Within HSE06, As on Si's site next to interstitial O in 4H-SiC in P63mc (4H polytype, charge 0, spin 1/2, on the quasi-cubic site of Si, about C1 symmetry, nucleus: C with 4 Si at 1.86 to 1.88 Å, 1.86 Å from the atom with the most spin) (remark: this charge is never the stable one; probably depends on the cell's size; rough, as it's sensitive to the k-mesh) is found to have a ¹³C hyperfine A-tensor eigenvalue closest to zero of 46.6 MHz, a middle principal component of the carbon-13 HFC tensor (ordered by magnitude) of 46.8 MHz, a principal ¹³C hyperfine coupling constant of largest magnitude of 47.4 MHz and a core-polarization correction to the ¹³C Fermi-contact hyperfine coupling of 1.96 MHz.

Within HSE06, a substitutional Cu impurity in diamond (C) (charge +1, spin 1, about C3v symmetry, nucleus: C with 4 C at 1.53 to 1.55 Å, 3.86 Å from the atom with the most spin, mean of 3 alike) is found to have a ¹³C hyperfine A-tensor eigenvalue closest to zero of 8.19 MHz, a middle principal component of the carbon-13 HFC tensor (ordered by magnitude) of 8.30 MHz, a principal ¹³C hyperfine coupling constant of largest magnitude of 14.3 MHz and a core-polarization correction to the ¹³C Fermi-contact hyperfine coupling of -1.89 MHz.

Within HSE06, C on N's site next to interstitial H in Si2N2O in Cmc21 (charge -1, spin 1/2, about C1 symmetry, nucleus: C with 1 H at 1.76 Å and 3 Si at 1.77 to 1.78 Å, part of the defect, 1.76 Å from the atom with the most spin) (remark: this charge is never the stable one) is found to have a ¹³C hyperfine A-tensor eigenvalue closest to zero of 24.6 MHz, a middle principal component of the carbon-13 HFC tensor (ordered by magnitude) of 24.8 MHz, a principal ¹³C hyperfine coupling constant of largest magnitude of 122 MHz and a core-polarization correction to the ¹³C Fermi-contact hyperfine coupling of -37.1 MHz.

Interstitial C in beta-Si3N4 (charge -1, spin 1/2, about Cs symmetry, nucleus: C with 1 N at 1.47 Å and 3 Si at 1.84 to 1.85 Å, part of the defect, 1.47 Å from the atom with the most spin) was studied in HSE06, where its ¹³C hyperfine A-tensor eigenvalue closest to zero equals -15.1 MHz, its middle principal component of the carbon-13 HFC tensor (ordered by magnitude) equals -19.2 MHz, its principal ¹³C hyperfine coupling constant of largest magnitude equals -25.0 MHz and its core-polarization correction to the ¹³C Fermi-contact hyperfine coupling equals -0.34 MHz.